First-principles data

r2SCAN gives GaCuLa4As2F2 [P-6m2] a net magnetic moment of 0.0 μB/atom.
r2SCAN predicts that Al3CoO6 [P2] has a net magnetic moment of 0.0 μB/atom.
rev-vdW-DF2 gives ordered Hf0.5Zr0.5Se2 [P2/m] a volume of 25 Å³/atom.
r²SCAN+U gives RhCuO2 [P6_3/mmc] a formation energy of -0.9 eV/atom.